Simulation summary

HSE06 on r2SCAN geometries run on silicon carbide (SiC) (space group P6₃mc), Si-site C at the C core of the basal 90° Shockley partial dislocation, 4H polytype, Burgers vector 1/3⟨1-100⟩, line along ⟨11-20⟩, glide plane (0001), core structure: glide set, with the single-period reconstruction, one defect per 12.3 Å of line (remark: not checked against measurements) finished: equilibrium charge state q at the dislocation core for EF = E_VBM + Eg/2 = 0.00 e, equilibrium charge state q in the bulk for EF = E_VBM + Eg/2 = 0.00 e, Fermi level above the bulk VBM at which the defect at the core changes between charge states +2 and 0 = 0.56 eV
HSE06 run on alpha-alumina, C incorporated on the Al sublattice neighboring Si incorporated on the Al sublattice (C_Al–Si_Al), lowest formation energy configuration for each q (remark: the supercell may bias an open shell's anisotropy; a charge isn't stable at this strain; not checked against measurements) finished: ΔE_form (+2% biaxial strain, (001) plane, q = +1, EF at VBM) = 651 meV
RPBE on r2SCAN geometries run on bare W(110) slab, one impact of a neutral 75 eV Ar atom, normal incidence, impact line 0.87 Å from a top W atom and 0.84 Å from another W atom 2.1 Å below the top, slab at 0 K (remark: not checked against measurements; a longer run might end differently; one trajectory, not a mean) finished: post-impact energy of the relaxed slab and all species leaving it, kinetic energy excluded, with respect to the original slab and the isolated projectile = 3.08 eV
r2SCAN run on a-In-Ga-O (cation ratio In:Ga = 1:5), Ga atom (bonded to 5 O; 3.93 Å from the defect) at an O vacancy holding one H (charge +1; as H on metal; the missing O was bonded to 1 In and 2 Ga; nearest metals Ga at 1.7 Å, In at 2.2 Å, Ga at 2.8 Å, Ga at 3.0 Å and Ga at 3.3 Å) (remark: such values missed their lab check; a learned potential made the glass; includes a lasting rearrangement of the glass) finished: NQCC C_Q for Ga-71 = 17.1 MHz, asymmetry parameter of the nuclear quadrupole interaction = 0.74